Formula	Symmetry	System	Method	Remark	Result
YbIr	Pm-3m	(110) surface, 11.6 Å film	r2SCAN	-	E_vac − EF 3.63 eV
orthorhombic Lu5Sn3O	Fmmm, no. 69	-	rev-vdW-DF2	-	N(E) within ~0.4 eV of EF 0.583 states/eV per atom
tetragonal CaMgMo2O8	P422, no. 89	-	PBEsol	-	V/N 11.6 Å^3/atom
tetragonal Ba3SiO5	I4/mcm, no. 140	Au(Si) defect, substitution level 1/4	r2SCAN+D4	-	ΔE_sub 11.73 eV
InSiTe3	P-31m	Nb substituting for Si, 1 in 6	LDA	-	computed electronic gap between occupied and empty levels 0.000 eV
rhombohedral In3GaS3Se3	R3, no. 146	neutral V(Ga) defect, 40-atom cell, chemical potentials of the pure elements	HSE06	doubtful: it includes the strain energy of another functional's geometry	formation energy E_f 4.65 eV
rhombohedral Sr4In2Ga(10-11) surface	R-3m, no. 166	film thickness 4.8 Å	BEEF-vdW	-	N(E) within ~0.2 eV of EF 1.675 states/eV per atom
Ta2Co	I4/mcm	Sb substituting for Ta, 1 in 16	OFR2	doubtful: it includes the strain energy of another functional's geometry	ΔE_sub 0.63 eV
orthorhombic NiCoRuSi2	Pmma, no. 51	-	MACE-MPA-0 (machine-learned potential)	-	formation energy from the elements -0.37 eV per atom
orthorhombic AgCuIn4	Fmmm, no. 69	Zn(Cu) defect, substitution level 1/4	HSE06	doubtful: it includes the strain energy of another functional's geometry	ΔE_sub 0.21 eV
tetragonal HfPt2Au	P4/mmm, no. 123	-	MACE-MPA-0 (machine-learned potential)	-	V/N 17.4 Å^3/atom
cubic TiPdZnAl	F-43m, no. 216	-	r2SCAN+SOC	-	V/N 14.8 Å^3/atom